gallium(III) nitride, cadmium replacing gallium neighboring a nitrogen vacancy, charge +1, spin 1/2, about Cs symmetry, nucleus: Ga with 3 N at 1.89 Å, 3.24 Å from the atom with the most spin
functional: HSE06 hybrid DFT
remark: this charge is never the stable one
⁶⁹Ga nuclear quadrupole coupling eQV_zz/h: 91.5 MHz
η<sub>Q</sub>: 0.03
Voronoi atomic spin population ρ: 0.111 electrons
p-orbital spin population in the atom's PAW sphere: 0.025 electrons
d-orbital spin population in the atom's PAW sphere: 0.007 electrons

hexagonal boron nitride, boron-on-nitrogen antisite neighboring oxygen replacing nitrogen, defect charge 0, spin quantum number S = 1/2, quasi-C1 symmetry, lattice fixed at experiment
functional: HSE06 hybrid DFT
spin population summed over all B atoms: 0.83 electrons
spin population summed over all N atoms: 0.16 electrons
spin population summed over all O atoms: 0.01 electrons

alpha-aluminium oxide in R-3c, #167, calcium replacing aluminum neighboring zirconium replacing aluminum, charge +1, spin 1/2, about C1 symmetry, nucleus: Ca with 6 O at 2.06 to 2.40 Å, part of the defect, 4.08 Å from the atom with the most spin
functional: PBEsol on HSE06 geometries
remark: the isotropic part lacks core polarization
⁴³Ca Fermi contact coupling: -5.81 MHz
anisotropic ⁴³Ca hyperfine constant b (A∥ = a + 2b): -4.08 MHz

SrZrO<sub>3</sub> perovskite with 1 Sr on Zr sites and 1 oxygen vacancy per 8 f.u., minimum-energy configuration among those examined, symmetry P1, at zero applied stress
functional: r²SCAN+rVV10
remark: not checked against measurements
O weight at the valence band maximum (VBM): 0.89
Sr weight at the valence band maximum (VBM): 0.06
strontium character of the conduction-band-edge states: 0.49
oxygen character of the conduction-band-edge states: 0.28
zirconium character of the conduction-band-edge states: 0.23